## CuGaOS (space group P2_1/c, monoclinic), Si on the Ga site (SiGa)
hybrid DFT (HSE06) results
ε(1+/0) − Ev: 1.31 eV
Ec − ε(1+/0): 0.03 eV